Simulation summary

The etch step (*O)SiF3 + HCl(g) → *OH + SiClF3(g) (HCl breaking the last Si-O back bond; once the site has reacted with 1 HF) on amorphous SiO2 surface with an OH density of 4.1 nm⁻² (Si site with initial d(Si–F) = 1.56, 1.57, 1.57 Å and d(Si–O) = 1.59 Å, 1.45 nm² supercell) was studied in transition-state theory on RPBE//r2SCAN+rVV10 (remark: r2SCAN+rVV10 missed its lab check on barriers; one patch of a glass that a learned potential made; one site of one small amorphous model; the surface is metastable, as it has a lower form), where its log10 of the rate of passing over the activation barrier in s⁻¹ per available site, gas reactant at 1 Torr, 25 °C equals -22.4, its log10 of the rate of passing over the activation barrier in s⁻¹ per available site, gas reactant at 1 Torr, 250 °C equals -12.0 and its log10 of the rate of passing over the activation barrier in s⁻¹ per available site, gas reactant at 1 Torr, 600 °C equals -6.3.